DFT results

r²SCAN on HSE06 geometries run on gallium nitride, Li_i-Mn_Ga, charge 0, spin 5/2, about Cs symmetry, nucleus: Ga with 4 N at 1.92 to 1.96 Å, 3.18 Å from the atom with the most spin, mean of 2 alike (remark: the isotropic part lacks core polarization; in a test radical the isotropic part was over 25% off the all-electron value) finished: ⁶⁹Ga isotropic hyperfine coupling = 8.34 MHz, Ga-69 dipolar hyperfine constant A_dip (A∥ = A_iso + 2A_dip) = 0.51 MHz
PBEsol on HSE06 geometries run on gallium phosphide, Cr_Ga, charge 0, spin 3/2, about C3v symmetry, nucleus: Ga with 4 P at 2.35 to 2.36 Å, 3.96 Å from the atom with the most spin, mean of 3 alike (remark: the isotropic part lacks core polarization) finished: ⁶⁹Ga isotropic hyperfine coupling = 54.0 MHz, Ga-69 dipolar hyperfine constant A_dip (A∥ = A_iso + 2A_dip) = 2.05 MHz
PBEsol on HSE06 geometries run on beta-Ga2O3 in C2/m, Tc on Ga's site, charge +1, spin 3/2, on the Ga site with 6 O at a mean 2.00 Å, about Cs symmetry, nucleus: Ga with 6 O at 1.92 to 2.13 Å, 3.1 Å from the atom with the most spin, mean of 2 alike (remark: the isotropic part lacks core polarization) finished: ⁶⁹Ga isotropic hyperfine coupling = 51.4 MHz, Ga-69 dipolar hyperfine constant A_dip (A∥ = A_iso + 2A_dip) = 1.41 MHz
r²SCAN on HSE06 geometries run on gallium arsenide, Au_Ga, charge 0, spin 1, about C3v symmetry, nucleus: Ga with 4 As at 2.43 to 2.45 Å, 4.12 Å from the atom with the most spin, mean of 3 alike (remark: the ground state is unsure; sensitive to the k-mesh; rough, as it's sensitive to the k-mesh; the isotropic part lacks core polarization; in a test radical the isotropic part was over 25% off the all-electron value) finished: ⁶⁹Ga isotropic hyperfine coupling = -13.6 MHz, Ga-69 dipolar hyperfine constant A_dip (A∥ = A_iso + 2A_dip) = -0.39 MHz